r2SCAN meta-GGA run on RhMg3Y in P2_1/m finished: product of λ and the phonons' mean square energy in r2SCAN, with any correction for spin-orbit coupling = 91 meV², logarithmic mean energy of the phonons that couple in r2SCAN, with any correction for spin-orbit coupling = 14.4 meV
r2SCAN meta-GGA run on Pd3S in Cmcm finished: product of λ and the phonons' mean square energy in r2SCAN, with any correction for spin-orbit coupling = 72 meV², logarithmic mean energy of the phonons that couple in r2SCAN, with any correction for spin-orbit coupling = 12.6 meV
r2SCAN meta-GGA run on ε-FeSi-type nickel monosilicide finished: product of λ and the phonons' mean square energy in r2SCAN, with any correction for spin-orbit coupling = 128 meV², logarithmic mean energy of the phonons that couple = 17.1 meV
r2SCAN meta-GGA run on Ni5Si3 in P63/mcm finished: product of λ and the phonons' mean square energy in r2SCAN, with any correction for spin-orbit coupling = 150 meV², logarithmic mean energy of the phonons that couple = 16.4 meV
r2SCAN meta-GGA run on delta′-dititanium nitride finished: product of λ and the phonons' mean square energy in r2SCAN, with any correction for spin-orbit coupling = 457 meV², logarithmic mean energy of the phonons that couple in r2SCAN, with any correction for spin-orbit coupling = 26.5 meV
Eliashberg theory (on r2SCAN's linear response, with PBEsol's spin-orbit correction) run on face-centered cubic iridium finished: product of λ and the phonons' mean square energy in r2SCAN, with any correction for spin-orbit coupling = 147 meV², logarithmic mean energy of the phonons that couple = 17.9 meV